Calculated properties

crystal; space group; system; functional; remark; result
Al2Cu3Pt3; R-3m; -; r²SCAN; -; ΔHf -0.53 eV per atom
Cd6SSe2Te3; P3m1; with the lattice vectors of Hg6SSe2Te3; B3LYP; -; calculated band gap 1.16 eV
CdMgCl4; C2/m; -; PET-OMAD-S+D3(BJ) (machine-learned potential); -; bulk elastic modulus 25 GPa
NiCo5Fe4; P4/mmm; -; EAM (force field); -; lowest q = 0 optical phonon frequency ν_opt (minus sign if imaginary) 88.46 cm^-1
Ge4S2SeTe; Pm; -; LDA; -; reciprocal of the direction-averaged inverse hole effective mass 0.384 m₀
NiPd2Mn; Pmm2; -; PET-OMat-S (machine-learned potential); -; bulk elastic modulus 143 GPa
KCsF2; P4/mmm; with the lattice vectors of CsRbF2; GGA-PBEsol; without LO-TO splitting; highest Γ-point phonon frequency 183 cm^-1
ZnMgO2; C2/m; -; PET-MAD-S 1.6 (machine-learned potential); -; atomic volume 9.5 A^3/atom
ScInN2; R-3m; +0.8% biaxial strain in the (0001) plane; PW91; -; atomic volume 12.5 A^3/atom
Ge4S3Se5; C2; +2% biaxial strain parallel to (001), zero out-of-plane strain; PBE0@PBE; -; calculated Eg (direct) 3.453 eV
MnFe2Si; Fm-3m; -; GGA-PBEsol; -; "near-Fermi-level density of states (DOS, window half-width ≈ 0.2 eV) 1.003 states/eV per atom; average Fermi velocity 1.307 10⁵ m/s; spin polarization ratio near the Fermi energy 98.06 %; maximum spin magnetic moment on a single atom 2.431 Bohr magnetons"
ZnSiN2; P3m1; (11-20) in-plane biaxial strain of +2%; GGA-PBE; -; atomic volume 11.1 A^3/atom